DFT results

gaseous bis(1-dimethylamino-2-methyl-2-propoxo)nickel (Ni(dmamp)2), Ni atom (bonded to 2 O and 2 N), isolated molecule by HSE06 ΔSCF on r²SCAN+rVV10 geometries (remark: its lab check passed, but lacked some of these elements; its calibration, in a metal, may not carry over; functionals disagree widely; less sure for a transition metal in a compound) -> core-level Ni 2p3/2 binding energy (from the vacuum level, calibrated to one measured line) 860.15 eV
an adlayer of N(CH3)2 on Si/Ti-terminated C54-TiSi2(131) (axes a < b < c), 1.11 nm² cell by RPBE//rev-vdW-DF2 (remark: not checked against measurements) -> mean formation energy per adsorbate (0.9 per nm², against CH4(g), NH3(g) and H2(g)) 1.68 eV, mean formation energy per adsorbate (1.8 per nm², against CH4(g), NH3(g) and H2(g)) 1.70 eV, mean formation energy per adsorbate (2.7 per nm², against CH4(g), NH3(g) and H2(g)) 1.71 eV, mean formation energy per adsorbate (3.6 per nm², against CH4(g), NH3(g) and H2(g)) 1.99 eV, mean formation energy per adsorbate (4.5 per nm², against CH4(g), NH3(g) and H2(g)) 2.26 eV, mean formation energy per adsorbate (5.4 per nm², against CH4(g), NH3(g) and H2(g)) 2.59 eV
aqueous cleavage of the Si-O bond of Si(OH)-O at a corner of the cage Si4O6, whose other corners bear H (a cluster model of SiO2) by water, 3 further explicit waters, in pure water, associative path by ωB97M-V/C-PCM//B3LYP-D4 (remark: this method missed its lab check; the change with temperature is unreliable) -> log10 of the Eyring rate per bond in s⁻¹ (80 °C, in pure water) 0.7, log10 of the Eyring rate per bond in s⁻¹ (160 °C, in pure water) 1.3
rutile-type TiO2 with 1 Al and 1 Ta substituted on the Ti sublattice per 8-formula-unit cell, lowest arrangement found, (110) film clamped to the lattice of MoO2, space group Cm by DFT (LDA) (remark: not checked against measurements; for one orientation of the dopants) -> strain energy relative to the stress-free cell 180.8 meV per formula unit, mean in-plane stress (positive if tensile) -7.8 GPa, strain imposed on the film's plane through the basal lattice constant (positive if tensile) 5.79 %, strain imposed on the film's plane through lattice constant c (positive if tensile) -5.83 %
zinc-blende InP (F-43m), Y on In's site, neutral by DFT-HSE06 -> on-site force constant of Y (in any direction) 9.9 eV/Å²
W substituting for Si at the coincidence interface of tetragonal WSi2(110) with Si-terminated 3C-SiC(111), one antisite atom per 0.71 nm², matched at 4:9 surface cells, rotated by 0.2°, SiC strained by -1.7% and -2.5% by DFT-PBEsol (remark: the same calculation in r2SCAN missed its lab check; an idealized interface, with no sites tried inside the SiC; includes a transfer of charge that parted faces wouldn't have) -> Rice-Wang change in the work of separation per antisite atom (negative if embrittling) (antisite atom on the SiC fracture surface) 3.25 eV
H at the Cu(111)/Ru(0001) coincidence interface, one solute atom per 0.72 nm², matched at 13:12 surface cells, rotated by 16.1°, Ru strained by -2.7% and -2.7% by DFT-PBEsol (remark: not checked against measurements; an idealized interface, with no sites tried inside the Ru) -> segregation energy from an interstitial site in bulk Cu (negative if bound) (most stable site) -0.35 eV
aluminum in place of an copper atom in amorphous Cu50Ta50, mean over sites by DFT-r2SCAN (remark: a learned potential made the glass) -> Bader charge of Al 0.99 e, Bader volume of Al 9.1 Å³, magnetic moment of Al 0.0 μB, distance from Al to its nearest atom 2.38 Å
sinoite (disilicon dinitride oxide), Ti_{Si}, in its lowest form at each charge by DFT-HSE06 (remark: not checked against measurements) -> lowest principal value of the elastic dipole (positive if it expands the crystal) (charge 0) 4.6 eV, middle principal value of the elastic dipole (positive if it expands the crystal) (charge 0) 8.7 eV, highest principal value of the elastic dipole (positive if it expands the crystal) (charge 0) 10.1 eV
the third transition state in the aqueous cleavage of the Si-O bond of Si(OH)3-OSiH3 (a cluster model of SiO2) by NH2OH (by its O), 3 further explicit waters, etchant at 1 mol/L, associative path; at this point: Si-O breaks by ωB97M-V/SMD//B3LYP-D4 -> Si-O Wiberg bond order (bond to the leaving group) 0.22, intrinsic atomic orbital charge on the central Si 1.90 e, intrinsic atomic orbital charge on the leaving O -0.87 e
layered hexagonal (held flat) AlN with Sc on 33.3% of the cation sites, clamped to the wurtzite phase's (0001) plane at -3% biaxial strain, one quasi-random Al32Sc16N48 cell by DFT (LDA) (remark: not checked against measurements) -> energy relative to the wurtzite film 415.1 meV per formula unit
free-standing (111) slab of polar orthorhombic (Pca21) Hf0.5Zr0.5O2 with 5 cation layers, polar axis c, Hf and Zr in alternate planes, with 6 H2O taken up on each face per 45 Å² cell by r²SCAN+rVV10 (remark: not checked against measurements) -> energy of the crystal that it was cut from relative to the bulk monoclinic (P21/c) phase 38.7 meV per cation